{"compound": "GeInSb3Te7", "space_group": "P3m1, no. 156", "method": "DFT-LDA", "remark": "doubtful: it includes the strain energy of another functional's geometry", "formation energy [eV per atom]": -0.12}
{"compound": "TaInSr2O6", "space_group": "C2/m, no. 12", "method": "DFT-LDA", "remark": "doubtful: it includes the strain energy of another functional's geometry", "formation energy [eV per atom]": -3.14}
{"compound": "In2BAl2As5", "space_group": "R3m, no. 160", "method": "r2SCAN meta-GGA", "formation energy [eV per atom]": -0.23}
{"compound": "PdPtFe2", "space_group": "I4/mmm, no. 139", "method": "SevenNet-0 (machine-learned potential)", "formation energy [eV per atom]": -0.16}